Simulation summary

Task: estimate the HSE06 result for BaGa2O4 (P21/m).
Answer: theoretical band gap Eg 4.92 eV

Task: estimate the HSE06 result for barium manganese tantalate (P-3m1).
Answer: theoretical band gap Eg 3.46 eV

Task: estimate the r²SCAN result for Fe4Ni5 (I4/mmm).
Answer: largest atomic magnetic moment 3.04 μ_B, μ0M 1.81 T, magnitude of the spin polarisation of the Fermi-level density of states 69 % and ferromagnetic stabilization energy relative to the lowest competing magnetic order 74 meV per magnetic atom

Q: What does HSE06 give for BeGeAsP (Cc)?
A: The average volume per atom is 18.5 Å^3/atom.

Q: What does r²SCAN give for Ca2AgO3 (C2/m)?
A: The largest atomic magnetic moment is 0.18 μ_B, the μ0M is 0.00 T and the ferromagnetic stabilization energy relative to the lowest competing magnetic order is -10 meV per magnetic atom.

Task: estimate the GGA-PBEsol result for the (110) surface of Ag3Au2Sn (Fddd).
Answer: surface formation energy 0.83 J m-2

Q: What does r2SCAN, quasi-harmonic to first order give for Zr6AlC4 (Cmcm)?
A: The direction-averaged linear expansion coefficient αL(300 K) computed with the r2SCAN functional is 6.0 ppm/K, the r2SCAN average linear TEC in the range 300–1000 K is 6.9 ppm/K, the r2SCAN Grüneisen parameter γ at room temperature is 1.36 and the thermal pressure coefficient αK_T at room temperature calculated with r²SCAN is 2.98 MPa/K.

Task: estimate the r2SCAN, from the optical spectrum result for Hf4CoGa (P4/mcc).
Answer: Drude plasma energy ħω_p 2.81 eV

Q: What does r2SCAN, harmonic give for ScNiBC (P4/nmm)?
A: The maximum phonon wavenumber at the r2SCAN level is 1161 cm-1, the softest cell-doubling zone-boundary phonon in r2SCAN (imaginary frequencies given as negative) is 73 cm-1, the first phonon band gap edge ratio from r2SCAN (upper/lower, 1 when there is no gap) is 1.2 and the volumetric heat capacity at 298 K in the harmonic approximation (r2SCAN) is 2.864 MJ/(m³·K).

Q: What does r2SCAN+rVV10 give for dimorphite (tetraarsenic trisulfide)?
A: The enthalpy of formation is -0.12 eV/atom.

Task: estimate the HSE06 result for Sr2GaGeN (P21/m).
Answer: theoretical band gap Eg 0.49 eV

Q: What does r²SCAN give for K2Pb2O3 (I2_13)?
A: The shear modulus is 15 GPa and the Young's modulus (Y) is 38 GPa.